- gaseous CHF2CH2, name: 2,2-difluoroethyl radical: binary-encounter-Bethe (BEB) theory on G0W0 levels//ωB97X-D3(BJ) (remark: not checked against measurements) σ_ion (total, electron impact, 100 eV) 6.95 Å², σ_ion (total, electron impact, 200 eV) 6.08 Å², σ_ion (total, electron impact, 500 eV) 3.86 Å², σ_ion (total, electron impact, 1000 eV) 2.42 Å²
- gaseous SiH3(iBu), name: isobutylsilane: binary-encounter-Bethe (BEB) theory on G0W0 levels//ωB97X-D3(BJ) (remark: not checked against measurements) σ_ion (total, electron impact, 100 eV) 15.6 Å², σ_ion (total, electron impact, 200 eV) 12.0 Å², σ_ion (total, electron impact, 500 eV) 6.88 Å², σ_ion (total, electron impact, 1000 eV) 4.13 Å²